* CdHg₂S₃ in #156: DFT (PBEsol) density 6.674 g/cm3, ⟨dNN⟩ 2.539 Å, a 4.154 Å, c 10.15 Å, ⟨dNN⟩ (S site, 4-fold coordination) 2.542 Å
* InSbSe₂Te in #160: PBE+D3(BJ) density 6.310 g/cm3, ⟨dNN⟩ 2.854 Å, a 4.121 Å, c 28.02 Å, ⟨dNN⟩ (In site, 6-fold coordination) 2.898 Å